| crystal | space group | case | theory | remark | minimum Ag–S interatomic distance in charge state -1 [Å] | off-center distance of the Ag dopant, charge state -1 [Å] |
|---|---|---|---|---|---|---|
| Ge4Se3S | P-1 | Ag on Ge's site, an ordered alloy, on the 2i site with 1 S + 2 Se neighbours at a mean 2.53 Å | DD-RSH-CAM | this charge state isn't settled | 2.53 | 0.29 |